Hf3AlN2 [P63/mmc, No. 194], neutral antisite Hf on the Al sublattice, 48-atom cell, from the pure elements
functional: r²SCAN
E_f: 0.54 eV